Computed values

At the r2SCAN level, vacant O site near the boundary between non-crystalline SiO2 and non-crystalline InGaZnO4 (model 2) (at a depth of 0.4 Å in amorphous SiO2 from interface 1, with 2 In and 1 Si nearest neighbors) (remark: one site in one model; includes a wider rearrangement of the stack; the same calculation in HSE06 missed its lab check) shows a transition level above valence band of amorphous InGaZnO4 (+2/0) of 0.74 eV.

At the TASK level, Mg_Ga with added H near the a-Al2O3/a-InGaZnO4 interface (at a depth of 2.3 Å in amorphous InGaZnO4 from interface 1) (remark: one site in one model; a metastable level in HSE06; includes a wider rearrangement of the stack; the same calculation in HSE06 missed its lab check) shows a transition level above valence band of amorphous InGaZnO4 (+2/+1) of 0.63 eV.